[r2SCAN+rVV10] RbBiMgPdO6 (P312), metal: Al, role: anode: mean voltage with Al down to 0.05 V = 1.40 V, capacity for Al down to 0.05 V = 849 mAh/g, change of volume with Al down to 0.05 V = 37 %